Simulation summary

Formula & Symmetry & Case & Theory & Remark & Result & lab value \\
\hline
V5Mn4Fe2 & I4/mmm & - & DFT (r2SCAN) & - & V/N 12.9 Å³/atom & - \\
TlPb7Te8 & Fm-3m & - & r2SCAN+rVV10 & - & net magnetic moment μ 0.00 μB/atom & - \\
Li3Ta8Ir8Al3Sn3Ge2 & R3m & - & DFT (r2SCAN) & - & net magnetic moment μ 0.00 μB/atom & - \\
Ba3Sc2O5F2 & I4/mmm & - & hybrid DFT (HSE06) & - & V/N 15.9 Å³/atom & - \\
Ni3Cu2Al4Ge2 & P-3m1 & - & DFT (r2SCAN) & - & calculated density 6.30 g/cm^3; energy relative to competing phases 138 meV/atom; crystal binding energy relative to isolated atoms 4.28 eV per atom; DOS at E_F 0.29 per eV per atom & - \\
La2W3O12 & Pbcn & - & hybrid DFT (HSE06) & - & V/N 24.0 Å³/atom & - \\
LiMn31Si8B12 & Pm & (001) slab & RPBE & - & hydrogen adsorption energy calculated with the RPBE functional -0.68 eV; *NH adsorption energy ΔE from RPBE -0.99 eV; RPBE adsorption energy of H relative to that of NH 0.31 eV & - \\
In & Fddd & - & r2SCAN+rVV10 & - & calculated density 7.41 g/cm^3; energy relative to competing phases 11 meV/atom; crystal binding energy relative to isolated atoms 2.65 eV per atom; DOS at E_F 0.40 per eV per atom & In (I4/mmm): cohesive energy = 58 kcal/mol (298 K); In (face-centred tetragonal, I4/mmm): density = 7.31 g/cm³ (293 K) \\
Bi23MoAs8Te24 & P1 & (010) surface & r2SCAN+rVV10 & - & surface energy γ 0.42 J/m^2 & - \\
Ni2Pd4AgAu3 & P4mm & - & r2SCAN+rVV10 & - & formation enthalpy -0.05 eV per atom & - \\
Nb3Mo2Ge3C & P63/mcm & - & DFT (r2SCAN) & - & bulk modulus K 213 GPa & - \\
Ta4BeSi3As4 & Amm2 & - & DFT (r2SCAN) & - & V/N 15.7 Å³/atom & - \\
K2MgBr4 & Pbam & - & r2SCAN+rVV10 & - & net magnetic moment μ 0.00 μB/atom & - \\
AgSbSe2 & R-3m & - & r2SCAN+rVV10 & - & modulus of elasticity in shear 24 GPa; modulus of elasticity 64 GPa & - \\
Bi8Ga14HfRuO36 & P2 & - & r2SCANh & - & V/N 13.2 Å³/atom & - \\
Nd3ZnAlO7 & P6_3 & - & DFT (r2SCAN) & 4f levels left out & theoretical bandgap 3.85 eV & - \\